Simulation summary

HSE06 hybrid DFT predicts that the (11-20) surface of CdSnO3 (R3c) (11.1 Å film) has an E_vac − E_CBM of 5.24 eV.
HISS gives the Zn3S2Te(11-20) surface (P3m1) (5.9 Å thick layer) an E_vac − E_CBM of 3.19 eV.
mBEEF predicts that the (100) surface of BaMgY2O5 (Immm) (3.8 Å film) has an E_vac − E_CBM of 1.67 eV.
HSEsol predicts that the Cs2ZrCl6(111) surface (Fm-3m) (12.0 Å thick layer) has an E_vac − E_CBM of 2.69 eV.